Cs2CeCl6 [Fm-3m], (111) surface, 18.3 Å film; HISS; electron affinity χ: 4.51 eV
trigonal CoTiSi [P31m, No. 157], Lu on the Ti site (Lu(Ti)), 1 of 9 replaced; r2SCAN+SOC; substitution energy: 0.78 eV
tetragonal BaGeAs2 [I-42d, No. 122], (110) facet, 15.8 Å thick film; r2SCAN+D3(BJ)-ATM; surface energy per unit area: 0.54 J/m2
AcAt3, (0001)-cut slab, with a thickness of about 12 Å; HSE; electron affinity χ: 2.86 eV